First-principles data

formula; symmetry; system; functional; remark; surface formation energy [J m-2]
Ta2Os5Ga2; Cmcm; (010) surface; r²SCAN; -; 2.69
Mg2VB5; Cmcm; (130) surface; r²SCAN; -; 1.97
U2CN2; P-3m1; (01-11) surface; r²SCAN; -; 1.19
Ta2Zn2N; P-3m1; (01-11) surface; r²SCAN; -; 1.52
Au2Bi2In (11-20); P6_3/mmc; -; r²SCAN+rVV10; -; 0.61
CuIrO2 (10-11); P6_3/mmc; -; r²SCAN+U; -; 1.19
AlC3Ti4 (0001); P6_3/mmc; -; r²SCAN; -; 2.13
Mg3Ni2 (110); P2_1/m; NM calculation; r²SCAN; -; 1.06
GaOsSc2 (331); Fm-3m; -; r²SCAN; -; 1.67
Y2Pd; I4/mcm; (321) surface; r²SCAN; perhaps lowered by a distortion; 1.06
GeHfZr2 (130); P4_2/n; -; GGA-PBEsol; -; 1.97
Cl2InTl (201); P2_13; -; r²SCAN; -; 0.16
chopinite Mg3O8P2 (10-1); -; -; r²SCAN; -; 0.85
HfPdS6Ti2 (100); Cm; -; r²SCAN; -; 0.45
NaSbSr (20-21); P-62m; -; r²SCAN; -; 0.61
AlDyO3 perovskite (120); -; -; r²SCAN; -; 1.87
AlPt8 (100); C2/m; -; r²SCAN; -; 1.97
AlCa2CuO4 (101); P4/mmm; -; r²SCAN; may be polar; 1.30
orthorhombic O2W (110); Pnma; -; r²SCAN+U; -; 1.67
O3ScV (11-20); R-3; -; r²SCAN; -; 1.50
AgIn2MgO12V3 (100); C2/c; -; GGA-PBEsol; -; 0.54
Cd23PtSe24 (10-2); P-1; -; r²SCAN; -; 0.42
AlCLi (111); F-43m; -; r²SCAN+rVV10; may be polar; 2.12
La2NS; I4/mcm; (110) surface; r²SCAN; -; 0.12
AgLa3Sb2Te2 (041); Cc; -; r²SCAN+rVV10; -; 0.89
Ta2FeOsAl2; P21/m; (10-2) surface; r²SCAN; -; 2.62
TiNb3Re2B4; Amm2; (102) surface; DFT-LDA; -; 3.72
ordered GaGe0.5Si0.5Se (11-20); R3m; -; r²SCAN+rVV10; -; 0.98
C6HfMo3Ti2 (11-20); P6_322; -; r²SCAN; -; 2.88
Ca8Mn15SiBP15; P1; (01-1) surface; r²SCAN; may be polar; 1.21
BaLa2NiO5 (001); P-42_1m; -; r²SCAN+U+rVV10; -; 0.32
spinel CuRh2S4 (110); -; -; r²SCAN; -; 0.96